formula	space group	system	method	result
ordered PdGe0.125Si0.875	Cm	-	DFT (PBEsol)	density ρ 7.911 g/cm3; mean nearest-neighbour (NN) spacing 2.435 Å; cell length a 12.21 Å; b-axis length 6.919 Å; c-axis lattice parameter 5.567 Å; β (conventional cell) 90.03 degrees
AgSbBr4	P2/m	at 1 GPa	DFT-LDA	cell length a 6.221 Å; b-axis length 3.985 Å; c-axis lattice parameter 6.705 Å; density ρ 5.492 g/cm3; mean nearest-neighbour (NN) spacing 2.734 Å; mean bond length between the Ag site and its 6 nearest neighbours 2.722 Å